PBEsol predicts that ScGaAlN3 (P3m1, No. 156) (+1% axial strain in the [1-100] direction) has an energy relative to the unstrained structure of 1.063 meV/atom and an applied uniaxial stress (σ > 0 for tension) of 3.618 GPa.
PBEsol predicts that Ba2HFI2 (P-4m2, No. 115) (under uniaxial strain of +1.6% in the [110] direction, other dimensions fixed) has an energy relative to the unstrained structure of 1.402 meV/atom and an applied uniaxial stress (σ > 0 for tension) of 0.995 GPa.
PET-OMat-S (machine-learned potential) predicts that Li6YLuAs4 (C2/m, No. 12) ((100)-plane biaxial strain: +3%) has an energy relative to the unstrained structure of 12.75 meV/atom and an average of the two in-plane principal stresses (tension taken as positive) of 3.685 GPa.
HSE06 predicts that ZnAl2Se4 (P-42m, No. 111) (under uniaxial strain of +1.5% in the [110] direction, other dimensions fixed) has an energy relative to the unstrained structure of 1.865 meV/atom and an applied uniaxial stress (σ > 0 for tension) of 1.691 GPa.
MACE-MPA-0 (machine-learned potential) predicts that wolframite-type NiMoO4 (P2/c, No. 13) ((010)-plane biaxial strain: +1%) (remark: not the ground state) has an energy relative to the unstrained structure of 1.766 meV/atom and an average of the two in-plane principal stresses (tension taken as positive) of 2.528 GPa.
PBEsol gives TiSiC2 (P-4m2, No. 115) (-1% axial strain in the [001] direction) an energy relative to the unstrained structure of 0.773 meV/atom and an applied uniaxial stress (σ > 0 for tension) of -2.034 GPa.
PET-OMat-S (machine-learned potential) predicts that HP-clinoenstatite MgSiO3 (under biaxial strain of -2.25% in the (001) plane, other dimensions fixed) has an energy relative to the unstrained structure of 8.636 meV/atom and an average of the two in-plane principal stresses (tension taken as positive) of -6.302 GPa.
SevenNet-0 (machine-learned potential) predicts that ordered Ba0.25Sr0.75O (Pm-3m, No. 221) (under biaxial strain of +2% in the (001) plane, other dimensions fixed) has an energy relative to the unstrained structure of 8.018 meV/atom and an average of the two in-plane principal stresses (tension taken as positive) of 3.197 GPa.